HSE06 predicts that Th(SO<sub>4</sub>)(SeO<sub>4</sub>) in No. 119 has a calculated E<sub>g</sub> of 5.8 eV. r2SCAN+rVV10 predicts that YSc<sub>6</sub>NCl<sub>12</sub> in No. 148 has a calculated E<sub>g</sub> of 0.1 eV. r2SCAN+rVV10 gives mackinawite (iron monosulfide) in No. 129 a calculated E<sub>g</sub> of 0.6 eV. In experiments on FeS (P-62c), the band gap is 0.1 eV (p-type). PBE predicts that FeSnSe2 in P21/c has a calculated E<sub>g</sub> of 0.0 eV. r2SCAN+U predicts that Ba<sub>2</sub>CrF<sub>6</sub> in No. 2 has a calculated E<sub>g</sub> of 2.2 eV. PBE predicts that Ba<sub>2</sub>Hf<sub>3</sub>O<sub>8</sub> in No. 65 has a calculated E<sub>g</sub> of 3.4 eV. HSE06 gives Li2Hf3O7 in P-1 a calculated E<sub>g</sub> of 5.9 eV. r2SCAN+rVV10 predicts that GdBiO<sub>2</sub>Br<sub>2</sub> in No. 99 has a calculated E<sub>g</sub> of 2.8 eV.